DFT results

Compound  Space group  Case  Functional  Remark  Result  measured
CsHSe  Pm  -  rev-vdW-DF2  without LO-TO splitting  ω_max(Γ) 2210 cm⁻¹  -
cuprous chromite (CuCrO2)  Cmcm  uniaxial strain ∥ [100]: +3%  B3PW91  -  calculated band gap 3.49 eV  unstrained CuCrO2 (R-3m): band gap = 3.2 eV
Nb2NiSi2  P4/mbm  -  LDA  -  volume per atom 13.9 Å3/atom  -
AlInMgO4  R3m  uniaxial strain ∥ [0001]: +3%  PET-MAD-S 1.6+D3(BJ) (machine-learned potential)  -  average lattice thermal conductivity at 300 K 23.50 W m-1 K-1; κ_ph(300 K) perpendicular to the c axis 29.44 W m-1 K-1; c-axis lattice thermal conductivity at 300 K 11.62 W m-1 K-1; direction-averaged lattice contribution to the thermal conductivity at 300 K with every element isotopically pure 23.69 W m-1 K-1  -
Pt2S4Se2Zr  Cm  -  SCAN+rVV10  doubtful: the cells may differ in a second way, such as a distortion that only some of them made, so their differences needn't come from the stated change  hole effective mass m_h* harmonically averaged over directions 1.668 m_e  -
Br4I2InMgTl  C2  -  LDA  -  heat of formation -1.22 eV per atom  -
MoV2W  Fm-3m  3 GPa  PBEsol  -  N(E) within ~0.2 eV of E_F 0.695 states/eV per atom; mean Fermi velocity ⟨v_F⟩ 6.435 10⁵ m/s  -
copper(I) hexafluorophosphate (CuPF6)  Fm-3m  -  PBEsol  -  incompressibility 45 GPa  -
I2Li5N  Immm  -  PBEsol  -  Debye temperature derived from elastic moduli 255.5 K  -
Sc2O2IBr  C2/m  -  HSE06+D3(BJ)  doubtful  hole effective mass m_h* harmonically averaged over directions 0.708 m_e  -
BaBr6K2Mn  P-3m1  -  PBEsol  -  volume per atom 38.0 Å3/atom  -
Pd3Si2  R-3m  -1.2% biaxial strain in the (0001) plane  TM  doubtful  energy difference ΔE with respect to the unstrained lattice 3.923 meV per atom  -
Ag2CuKO2  I4/mmm  -  HSE06  doubtful  calculated smallest valence-to-conduction band gap at the same k-point 2.841 eV  -
Ag3CuTi2  P-6m2  +0.75% equibiaxial strain in (11-20)  HSE03  -  volume per atom 16.4 Å3/atom  -
IO4Sc2Tm  P4/mmm  -  PBEsol  -  min. optical phonon freq. at Γ (imag. as negative) -35.00 cm⁻¹  -
NbPt2V  P4/mmm  -  PET-OMat-S (machine-learned potential)  -  C44 136.7 GPa; ν_H 0.279; isotropic aggregate V_P 5.167 km s⁻¹; transverse wave speed c_T in a polycrystalline solid 2.860 km s⁻¹; Debye temperature derived from elastic moduli 381.2 K  -